Computed values

AlCo2Fe in P4/mmm | r2SCAN | modulus of rigidity (G) 120 GPa | elastic modulus 300 GPa